Relaxed structures from a DFT study of cyclo[CH(CH2CH3)CH2CH2CH2CH2] adsorbed on Al-terminated Ni2Al3(10-11)

They can include metastable forms and reference structures, such as a clean host or a free molecule. Learned potentials proposed many of the starting structures, and made any amorphous part.

A slab (Al60C7H14Ni30), relaxed in rev-vdW-DF2 with the first 50 atoms held:
111
Lattice="11.7163 0 0 -5.5533 10.3166 0 0 0 27.5" pbc="T T F"
Al 5.361 1.13 6
Al 1.908 3.193 6
Al -1.546 5.256 6
Al 6.716 7.32 6
Al 3.262 9.383 6
Al 2.685 0.572 6.108
Al 8.154 1.882 6.054
Al -0.769 2.635 6.108
Al 4.7 3.946 6.054
Al 7.493 4.698 6.108
Al 1.246 6.009 6.054
Al 4.039 6.762 6.108
Al -2.208 8.072 6.054
Al 0.585 8.825 6.108
Al 6.055 10.136 6.054
Ni 9.837 0.777 7.418
Ni 6.383 2.841 7.418
Ni 2.929 4.904 7.418
Ni -0.524 6.967 7.418
Ni -3.978 9.031 7.418
Ni 7.162 0.221 7.528
Ni 3.708 2.284 7.528
Ni 0.254 4.348 7.528
Ni -3.2 6.411 7.528
Ni 5.063 8.474 7.528
Al 2.598 0.427 8.839
Al -0.856 2.49 8.839
Al 7.407 4.553 8.839
Al 3.953 6.617 8.839
Al 0.499 8.68 8.839
Al 5.391 1.179 8.892
Al 8.184 1.932 8.946
Al 1.937 3.243 8.892
Al 4.73 3.995 8.946
Al -1.517 5.306 8.892
Al 1.276 6.059 8.946
Al 6.746 7.369 8.892
Al -2.178 8.122 8.946
Al 3.292 9.433 8.892
Al 6.085 10.185 8.946
Ni 7.074 0.074 10.257
Ni 3.62 2.138 10.257
Ni 0.166 4.201 10.257
Ni -3.287 6.264 10.257
Ni 4.975 8.328 10.257
Ni 0.945 1.582 10.366
Ni 9.207 3.645 10.366
Ni 5.753 5.708 10.366
Ni 2.299 7.771 10.366
Ni -1.155 9.835 10.366
Al 8.103 1.796 11.643
Al 4.65 3.861 11.635
Al 1.195 5.924 11.637
Al -2.259 7.987 11.643
Al 6.005 10.051 11.643
Al 2.609 0.448 11.716
Al -0.841 2.512 11.718
Al 7.42 4.575 11.714
Al 3.961 6.63 11.703
Al 0.512 8.703 11.716
Al 5.414 1.217 11.771
Al 1.96 3.28 11.775
Al -1.495 5.345 11.769
Al 6.768 7.407 11.775
Al 3.316 9.471 11.771
Ni 0.83 1.39 13.211
Ni 9.097 3.457 13.198
Ni 5.64 5.515 13.205
Ni 2.184 7.581 13.207
Ni -1.268 9.649 13.199
Ni 9.885 0.857 13.27
Ni 6.431 2.918 13.266
Ni 2.977 4.985 13.268
Ni -0.478 7.045 13.266
Ni -3.93 9.11 13.272
Al 7.991 1.613 14.425
Al 4.519 3.643 14.398
Al 1.071 5.717 14.407
Al 4.09 6.844 14.442
Al -2.368 7.798 14.424
Al 5.876 9.836 14.42
Al 2.728 0.64 14.475
Al 5.358 1.098 14.478
Al -0.734 2.7 14.479
Al 1.887 3.17 14.484
Al 7.531 4.754 14.47
Al -1.567 5.235 14.473
Al 6.717 7.286 14.481
Al 0.614 8.879 14.476
Al 3.232 9.37 14.473
H 3.819 6.203 16.779
H 1.198 6.293 16.791
H 5.505 4.261 16.91
H 3.85 8.407 17.645
H 1.464 8.514 17.58
H 2.45 4.433 17.757
C 3.743 6.229 17.898
C 1.346 6.338 17.894
C 5.443 4.321 18.013
H 5.871 6.435 18.148
H 4.701 3.578 18.341
C 2.501 5.407 18.269
H 0.381 6.057 18.339
C 1.828 7.749 18.286
C 3.377 7.668 18.312
H 6.425 4.015 18.404
C 5.074 5.734 18.454
H 3.76 7.863 19.328
H 1.436 8.024 19.277
H 2.5 5.215 19.358
H 5.029 5.781 19.558

A slab (Al60C7H14Ni30), relaxed in rev-vdW-DF2 with the first 50 atoms held:
111
Lattice="11.7163 0 0 -5.5533 10.3166 0 0 0 27.5" pbc="T T F"
Al 5.361 1.13 6
Al 1.908 3.193 6
Al -1.546 5.256 6
Al 6.716 7.32 6
Al 3.262 9.383 6
Al 2.685 0.572 6.108
Al 8.154 1.882 6.054
Al -0.769 2.635 6.108
Al 4.7 3.946 6.054
Al 7.493 4.698 6.108
Al 1.246 6.009 6.054
Al 4.039 6.762 6.108
Al -2.208 8.072 6.054
Al 0.585 8.825 6.108
Al 6.055 10.136 6.054
Ni 9.837 0.777 7.418
Ni 6.383 2.841 7.418
Ni 2.929 4.904 7.418
Ni -0.524 6.967 7.418
Ni -3.978 9.031 7.418
Ni 7.162 0.221 7.528
Ni 3.708 2.284 7.528
Ni 0.254 4.348 7.528
Ni -3.2 6.411 7.528
Ni 5.063 8.474 7.528
Al 2.598 0.427 8.839
Al -0.856 2.49 8.839
Al 7.407 4.553 8.839
Al 3.953 6.617 8.839
Al 0.499 8.68 8.839
Al 5.391 1.179 8.892
Al 8.184 1.932 8.946
Al 1.937 3.243 8.892
Al 4.73 3.995 8.946
Al -1.517 5.306 8.892
Al 1.276 6.059 8.946
Al 6.746 7.369 8.892
Al -2.178 8.122 8.946
Al 3.292 9.433 8.892
Al 6.085 10.185 8.946
Ni 7.074 0.074 10.257
Ni 3.62 2.138 10.257
Ni 0.166 4.201 10.257
Ni -3.287 6.264 10.257
Ni 4.975 8.328 10.257
Ni 0.945 1.582 10.366
Ni 9.207 3.645 10.366
Ni 5.753 5.708 10.366
Ni 2.299 7.771 10.366
Ni -1.155 9.835 10.366
Al 8.103 1.798 11.642
Al 4.65 3.86 11.643
Al 1.197 5.924 11.638
Al -2.259 7.985 11.639
Al 6.002 10.051 11.639
Al 2.606 0.442 11.703
Al -0.843 2.514 11.718
Al 7.421 4.577 11.719
Al 3.967 6.639 11.718
Al 0.511 8.697 11.707
Al 5.413 1.217 11.775
Al 1.961 3.28 11.773
Al -1.493 5.344 11.771
Al 6.768 7.409 11.77
Al 3.313 9.471 11.773
Ni 0.83 1.395 13.202
Ni 9.094 3.457 13.206
Ni 5.641 5.519 13.206
Ni 2.189 7.581 13.205
Ni -1.266 9.647 13.196
Ni 9.885 0.857 13.27
Ni 6.43 2.92 13.271
Ni 2.978 4.983 13.269
Ni -0.477 7.049 13.265
Ni -3.929 9.111 13.265
Al 2.73 0.648 14.442
Al 7.986 1.597 14.421
Al 4.528 3.66 14.422
Al 1.071 5.72 14.408
Al -2.373 7.795 14.417
Al 5.886 9.848 14.411
Al 5.349 1.106 14.483
Al -0.733 2.699 14.479
Al 1.888 3.172 14.481
Al 7.528 4.757 14.483
Al -1.566 5.236 14.476
Al 4.078 6.823 14.479
Al 6.707 7.294 14.475
Al 0.628 8.898 14.453
Al 3.252 9.357 14.48
H -1.927 8.557 16.724
H -3.997 10.225 16.84
H 0.357 7.322 16.934
H -4.128 7.903 17.591
H 3.162 1.394 17.741
H -1.822 6.365 17.844
C -2.018 8.511 17.841
H -0.569 10.175 17.817
C -3.849 10.073 17.929
C 0.17 7.195 18.016
C -3.511 8.602 18.18
H 0.616 6.234 18.315
C -1.328 7.235 18.313
H 0.777 0.088 18.418
C 2.953 0.536 18.4
C -1.436 9.826 18.4
H 0.713 7.998 18.536
H -3.654 8.351 19.248
H 2.797 0.943 19.41
H -1.492 7.134 19.402
H -1.077 9.649 19.429

A slab (Al60C7H14Ni30), relaxed in rev-vdW-DF2 with the first 50 atoms held:
111
Lattice="11.7163 0 0 -5.5533 10.3166 0 0 0 27.5" pbc="T T F"
Al 5.361 1.13 6
Al 1.908 3.193 6
Al -1.546 5.256 6
Al 6.716 7.32 6
Al 3.262 9.383 6
Al 2.685 0.572 6.108
Al 8.154 1.882 6.054
Al -0.769 2.635 6.108
Al 4.7 3.946 6.054
Al 7.493 4.698 6.108
Al 1.246 6.009 6.054
Al 4.039 6.762 6.108
Al -2.208 8.072 6.054
Al 0.585 8.825 6.108
Al 6.055 10.136 6.054
Ni 9.837 0.777 7.418
Ni 6.383 2.841 7.418
Ni 2.929 4.904 7.418
Ni -0.524 6.967 7.418
Ni -3.978 9.031 7.418
Ni 7.162 0.221 7.528
Ni 3.708 2.284 7.528
Ni 0.254 4.348 7.528
Ni -3.2 6.411 7.528
Ni 5.063 8.474 7.528
Al 2.598 0.427 8.839
Al -0.856 2.49 8.839
Al 7.407 4.553 8.839
Al 3.953 6.617 8.839
Al 0.499 8.68 8.839
Al 5.391 1.179 8.892
Al 8.184 1.932 8.946
Al 1.937 3.243 8.892
Al 4.73 3.995 8.946
Al -1.517 5.306 8.892
Al 1.276 6.059 8.946
Al 6.746 7.369 8.892
Al -2.178 8.122 8.946
Al 3.292 9.433 8.892
Al 6.085 10.185 8.946
Ni 7.074 0.074 10.257
Ni 3.62 2.138 10.257
Ni 0.166 4.201 10.257
Ni -3.287 6.264 10.257
Ni 4.975 8.328 10.257
Ni 0.945 1.582 10.366
Ni 9.207 3.645 10.366
Ni 5.753 5.708 10.366
Ni 2.299 7.771 10.366
Ni -1.155 9.835 10.366
Al 8.104 1.799 11.635
Al 4.648 3.861 11.643
Al 1.195 5.924 11.642
Al -2.257 7.987 11.642
Al 6.005 10.05 11.641
Al 2.614 0.451 11.719
Al -0.848 2.503 11.702
Al 7.418 4.573 11.711
Al 3.966 6.641 11.718
Al 0.512 8.701 11.716
Al 5.414 1.218 11.771
Al 1.959 3.281 11.772
Al -1.494 5.344 11.773
Al 6.769 7.408 11.77
Al 3.315 9.471 11.77
Ni 0.836 1.392 13.203
Ni 9.091 3.453 13.207
Ni 5.641 5.524 13.2
Ni 2.185 7.578 13.206
Ni -1.267 9.646 13.203
Ni 9.887 0.858 13.27
Ni 6.431 2.921 13.271
Ni 2.976 4.982 13.268
Ni -0.476 7.05 13.272
Ni -3.932 9.109 13.268
Al 7.972 1.576 14.398
Al -0.716 2.719 14.436
Al 4.54 3.676 14.423
Al 1.069 5.71 14.418
Al -2.378 7.793 14.422
Al 5.888 9.858 14.417
Al 2.716 0.622 14.485
Al 5.332 1.112 14.475
Al 1.913 3.16 14.478
Al 7.532 4.768 14.462
Al -1.57 5.241 14.477
Al 4.073 6.815 14.481
Al 6.696 7.301 14.476
Al 0.631 8.9 14.473
Al 3.258 9.348 14.472
H 8.378 1.817 16.777
H -0.978 2.639 17.021
H 7.197 4.318 17.095
H 10.549 0.175 17.529
H 6.064 2.237 17.57
H -2.303 4.524 17.733
H 0.503 0.741 17.771
C 8.194 1.738 17.877
H 8.166 0.663 18.109
C 11.185 0.837 18.14
C -1.007 2.285 18.076
C 7.329 3.965 18.138
C 6.911 2.488 18.229
C 8.833 3.996 18.511
C 9.297 2.517 18.608
H -0.298 2.938 18.616
H 6.713 4.626 18.764
H 11.163 0.455 19.174
H 6.61 2.234 19.26
H 9.014 4.532 19.455
H 9.271 2.204 19.67

A slab (Al60C7H14Ni30), relaxed in rev-vdW-DF2 with the first 50 atoms held:
111
Lattice="11.7163 0 0 -5.5533 10.3166 0 0 0 27.5" pbc="T T F"
Al 5.361 1.13 6
Al 1.908 3.193 6
Al -1.546 5.256 6
Al 6.716 7.32 6
Al 3.262 9.383 6
Al 2.685 0.572 6.108
Al 8.154 1.882 6.054
Al -0.769 2.635 6.108
Al 4.7 3.946 6.054
Al 7.493 4.698 6.108
Al 1.246 6.009 6.054
Al 4.039 6.762 6.108
Al -2.208 8.072 6.054
Al 0.585 8.825 6.108
Al 6.055 10.136 6.054
Ni 9.837 0.777 7.418
Ni 6.383 2.841 7.418
Ni 2.929 4.904 7.418
Ni -0.524 6.967 7.418
Ni -3.978 9.031 7.418
Ni 7.162 0.221 7.528
Ni 3.708 2.284 7.528
Ni 0.254 4.348 7.528
Ni -3.2 6.411 7.528
Ni 5.063 8.474 7.528
Al 2.598 0.427 8.839
Al -0.856 2.49 8.839
Al 7.407 4.553 8.839
Al 3.953 6.617 8.839
Al 0.499 8.68 8.839
Al 5.391 1.179 8.892
Al 8.184 1.932 8.946
Al 1.937 3.243 8.892
Al 4.73 3.995 8.946
Al -1.517 5.306 8.892
Al 1.276 6.059 8.946
Al 6.746 7.369 8.892
Al -2.178 8.122 8.946
Al 3.292 9.433 8.892
Al 6.085 10.185 8.946
Ni 7.074 0.074 10.257
Ni 3.62 2.138 10.257
Ni 0.166 4.201 10.257
Ni -3.287 6.264 10.257
Ni 4.975 8.328 10.257
Ni 0.945 1.582 10.366
Ni 9.207 3.645 10.366
Ni 5.753 5.708 10.366
Ni 2.299 7.771 10.366
Ni -1.155 9.835 10.366
Al 8.102 1.797 11.642
Al 4.65 3.861 11.643
Al 1.196 5.922 11.643
Al -2.258 7.988 11.636
Al 6.004 10.051 11.636
Al 2.609 0.445 11.708
Al -0.844 2.512 11.714
Al 7.418 4.575 11.717
Al 3.967 6.639 11.719
Al 0.511 8.699 11.711
Al 5.414 1.217 11.774
Al 1.96 3.28 11.774
Al -1.494 5.344 11.772
Al 6.769 7.407 11.771
Al 3.313 9.472 11.771
Ni 0.83 1.391 13.204
Ni 9.093 3.458 13.203
Ni 5.639 5.518 13.208
Ni 2.189 7.582 13.201
Ni -1.268 9.643 13.205
Ni 9.883 0.857 13.264
Ni 6.431 2.919 13.272
Ni 2.976 4.982 13.271
Ni -0.476 7.046 13.268
Ni -3.931 9.11 13.261
Al 7.988 1.598 14.422
Al 4.527 3.657 14.422
Al 1.079 5.732 14.423
Al -2.387 7.775 14.402
Al 5.883 9.847 14.403
Al 2.727 0.642 14.455
Al 5.351 1.103 14.481
Al -0.736 2.695 14.47
Al 1.884 3.172 14.481
Al 7.533 4.764 14.476
Al -1.556 5.229 14.48
Al 4.073 6.82 14.483
Al 6.696 7.298 14.477
Al 0.629 8.89 14.461
Al 3.251 9.357 14.477
H 11.431 0.486 16.799
H -3.363 9.914 16.781
H -1.152 8.618 16.95
H 7.43 7.892 17.54
H 5.19 8.691 17.735
H 1.6 1.742 17.76
C -0.168 0.418 17.903
C -3.466 9.909 17.894
C -1.254 8.646 18.051
H 4.033 0.471 18.189
C 1.258 0.827 18.271
H 10.767 1.064 18.332
C -4.372 8.712 18.272
H -1.736 7.707 18.362
C 5.896 9.267 18.353
H -0.236 8.66 18.469
C -2.06 9.87 18.483
H -4.058 8.297 19.245
H 1.333 1.005 19.36
H 5.527 9.22 19.389
H -2.14 9.894 19.586

A slab (Al60C7H14Ni30), relaxed in rev-vdW-DF2 with the first 50 atoms held:
111
Lattice="11.7163 0 0 -5.5533 10.3166 0 0 0 27.5" pbc="T T F"
Al 5.361 1.13 6
Al 1.908 3.193 6
Al -1.546 5.256 6
Al 6.716 7.32 6
Al 3.262 9.383 6
Al 2.685 0.572 6.108
Al 8.154 1.882 6.054
Al -0.769 2.635 6.108
Al 4.7 3.946 6.054
Al 7.493 4.698 6.108
Al 1.246 6.009 6.054
Al 4.039 6.762 6.108
Al -2.208 8.072 6.054
Al 0.585 8.825 6.108
Al 6.055 10.136 6.054
Ni 9.837 0.777 7.418
Ni 6.383 2.841 7.418
Ni 2.929 4.904 7.418
Ni -0.524 6.967 7.418
Ni -3.978 9.031 7.418
Ni 7.162 0.221 7.528
Ni 3.708 2.284 7.528
Ni 0.254 4.348 7.528
Ni -3.2 6.411 7.528
Ni 5.063 8.474 7.528
Al 2.598 0.427 8.839
Al -0.856 2.49 8.839
Al 7.407 4.553 8.839
Al 3.953 6.617 8.839
Al 0.499 8.68 8.839
Al 5.391 1.179 8.892
Al 8.184 1.932 8.946
Al 1.937 3.243 8.892
Al 4.73 3.995 8.946
Al -1.517 5.306 8.892
Al 1.276 6.059 8.946
Al 6.746 7.369 8.892
Al -2.178 8.122 8.946
Al 3.292 9.433 8.892
Al 6.085 10.185 8.946
Ni 7.074 0.074 10.257
Ni 3.62 2.138 10.257
Ni 0.166 4.201 10.257
Ni -3.287 6.264 10.257
Ni 4.975 8.328 10.257
Ni 0.945 1.582 10.366
Ni 9.207 3.645 10.366
Ni 5.753 5.708 10.366
Ni 2.299 7.771 10.366
Ni -1.155 9.835 10.366
Al 8.103 1.796 11.643
Al 4.648 3.863 11.643
Al 1.196 5.923 11.642
Al -2.257 7.987 11.639
Al 6.004 10.052 11.635
Al 2.606 0.439 11.703
Al -0.843 2.513 11.715
Al 7.418 4.577 11.718
Al 3.966 6.637 11.717
Al 0.513 8.704 11.719
Al 5.415 1.221 11.764
Al 1.96 3.28 11.776
Al -1.493 5.344 11.77
Al 6.768 7.408 11.773
Al 3.314 9.47 11.772
Ni 0.827 1.391 13.203
Ni 9.094 3.461 13.199
Ni 5.638 5.516 13.211
Ni 2.188 7.584 13.199
Ni -1.269 9.644 13.21
Ni 9.882 0.857 13.265
Ni 6.431 2.921 13.27
Ni 2.976 4.984 13.272
Ni -0.478 7.044 13.266
Ni -3.929 9.111 13.269
Al 2.732 0.658 14.442
Al 7.997 1.616 14.428
Al 4.521 3.646 14.42
Al 1.08 5.736 14.423
Al -2.382 7.779 14.409
Al 5.871 9.834 14.395
Al 5.368 1.096 14.462
Al -0.739 2.694 14.472
Al 1.877 3.178 14.485
Al 7.533 4.761 14.479
Al -1.556 5.229 14.476
Al 4.077 6.833 14.475
Al 6.703 7.292 14.479
Al 0.617 8.873 14.48
Al 3.232 9.366 14.48
H -3.161 10.308 16.748
H -1.986 8.296 16.867
H -0.015 0.735 17.003
H 4.745 1.039 17.384
H 6.865 8.649 17.512
H 0.081 9.135 17.702
C -3.138 9.922 17.801
C -2.103 8.777 17.86
C -0.035 0.302 18.021
C -4.559 9.498 18.158
H 5.106 10.256 18.206
C -0.772 9.402 18.348
C 4.529 0.603 18.377
H 2.623 1.719 18.416
H -2.449 7.977 18.535
C 3.028 0.724 18.657
H 0.165 1.128 18.72
H 5.158 1.131 19.108
H -4.561 9.11 19.193
H -0.532 9.038 19.36
H 2.818 0.526 19.725
